Computed values

Within HSE06 hybrid DFT, L10 PtPd (remark: doubtful: it includes the strain energy of another functional's geometry) is found to have an E − E(CuPt-type) of 3.08 meV per atom.
tetragonal PtAu intermetallic (space group P4/nmm) was studied in RPA@r²SCAN, where its E − E(CuPt-type) equals 0.110 meV per atom.